| Crystal | Symmetry | Method | Remark | Result |
|---|---|---|---|---|
| tetragonal Al2MgTe4 | I-42m, No. 121 | DFT-r2SCAN | signs depend on the cell's orientation | d14 (SHG) -19.5 pm/V |
| rhombohedral MoLaN3 | R3c, No. 161 | DFT-r2SCAN | signs depend on the cell's orientation | d33 (SHG) 98.2 pm/V; d31 (SHG) 48.3 pm/V; d22 (SHG) -1.06 pm/V |
| tetragonal Mo2BiAgO8 | I-4m2, No. 119 | DFT-r2SCAN | signs depend on the cell's orientation | d31 (SHG) -8.00 pm/V |
| tetragonal BeCdS2 | I-42d, No. 122 | DFT-r2SCAN | signs depend on the cell's orientation | d14 (SHG) 9.01 pm/V |
| monoclinic GaBeCuSe3 | Cm, No. 8 | DFT-r2SCAN | signs depend on the cell's orientation | d33 (SHG) 33.1 pm/V; d11 (SHG) -25.2 pm/V; d13 (SHG) 21.8 pm/V; d12 (SHG) 15.9 pm/V; d31 (SHG) -5.27 pm/V; d32 (SHG) -0.67 pm/V |
| tetragonal BaS3 | P-421m, No. 113 | DFT-r2SCAN | signs depend on the cell's orientation | d14 (SHG) -2.47 pm/V |
| orthorhombic CaGaO4B | Ccc2, No. 37 | DFT-r2SCAN | signs depend on the cell's orientation | d33 (SHG) -0.86 pm/V; d31 (SHG) 0.60 pm/V; d32 (SHG) 0.39 pm/V |
| hexagonal LaSeF | P-6m2, No. 187 | DFT-r2SCAN | signs depend on the cell's orientation | d22 (SHG) 29.7 pm/V |
| monoclinic Nb3InO9 | P21, No. 4 | DFT-r2SCAN | signs depend on the cell's orientation | d22 (SHG) 5.12 pm/V; d23 (SHG) 1.90 pm/V; d14 (SHG) 1.29 pm/V; d16 (SHG) 0.45 pm/V |
| triclinic Cu2BaGeSeS3 | P1, No. 1 | DFT-r2SCAN | signs depend on the cell's orientation | d11 (SHG) -42.4 pm/V; d23 (SHG) 37.7 pm/V; d12 (SHG) 15.2 pm/V; d32 (SHG) 13.8 pm/V; d13 (SHG) 13.7 pm/V; d16 (SHG) -11.9 pm/V |
| rhombohedral CaSrNF | R3m, No. 160 | DFT-r2SCAN | signs depend on the cell's orientation | d31 (SHG) -15.4 pm/V; d22 (SHG) -15.0 pm/V; d33 (SHG) 0.51 pm/V |
| hexagonal Ta6Sr3Si4O26 | P-62m, No. 189 | DFT-r2SCAN | signs depend on the cell's orientation | d11 (SHG) 0.59 pm/V |
| monoclinic MoTl2O4 | C2, No. 5 | DFT-r2SCAN | signs depend on the cell's orientation | d16 (SHG) 3.93 pm/V; d23 (SHG) -2.01 pm/V; d22 (SHG) -1.82 pm/V; d14 (SHG) 0.36 pm/V |
| hexagonal SrNaP | P-62m, No. 189 | DFT-r2SCAN | signs depend on the cell's orientation | d11 (SHG) 17.3 pm/V |
| Ag2In2TeS3 | C2 | DFT-r2SCAN | signs depend on the cell's orientation | d23 (SHG) 35.9 pm/V; d14 (SHG) 23.6 pm/V; d22 (SHG) 16.5 pm/V; d16 (SHG) 3.94 pm/V |
| La6Al2GeS14 | P3 | DFT-r2SCAN | signs depend on the cell's orientation | d33 (SHG) -2.87 pm/V; d31 (SHG) 2.68 pm/V; d11 (SHG) 1.83 pm/V; d22 (SHG) 1.48 pm/V |
| kurgantaite (SrCaB5O9Cl·H2O) | - | DFT-r2SCAN | signs depend on the cell's orientation | d32 (SHG) -0.39 pm/V; d16 (SHG) -0.33 pm/V; d23 (SHG) -0.14 pm/V; d14 (SHG) 0.09 pm/V |
| Ca2MgAsP | Cmc21 | DFT-r2SCAN | signs depend on the cell's orientation | d32 (SHG) -7.35 pm/V; d31 (SHG) 2.64 pm/V; d33 (SHG) -0.73 pm/V |
| tetragonal BiAlPt2Zr2 | I-42d, No. 122 | DFT-r2SCAN | signs depend on the cell's orientation | d14 (SHG) 89.4 pm/V |
| tetragonal ScYO2S | P4mm, No. 99 | DFT-r2SCAN | signs depend on the cell's orientation | d33 (SHG) 17.5 pm/V; d31 (SHG) -6.30 pm/V |
| triclinic AlPSe3S | P1, No. 1 | DFT-r2SCAN | signs depend on the cell's orientation | d14 (SHG) 29.0 pm/V; d22 (SHG) -10.5 pm/V; d31 (SHG) -9.77 pm/V; d32 (SHG) 8.19 pm/V; d11 (SHG) -7.26 pm/V; d13 (SHG) -6.29 pm/V |
| trigonal AlKSiO4 | P31c, No. 159 | DFT-r2SCAN | signs depend on the cell's orientation | d11 (SHG) 0.40 pm/V; d33 (SHG) 0.34 pm/V; d31 (SHG) -0.22 pm/V |
| triclinic Nb3Sc11O24 | P1, No. 1 | DFT-r2SCAN | signs depend on the cell's orientation | d14 (SHG) -0.12 pm/V; d31 (SHG) -0.10 pm/V; d16 (SHG) -0.04 pm/V; d13 (SHG) 0.02 pm/V |
| triclinic Al2ZnTe3Se | P1, No. 1 | DFT-r2SCAN | signs depend on the cell's orientation | d14 (SHG) 32.8 pm/V; d32 (SHG) 5.26 pm/V; d22 (SHG) 4.43 pm/V; d31 (SHG) -4.39 pm/V; d23 (SHG) 3.48 pm/V; d12 (SHG) 2.20 pm/V |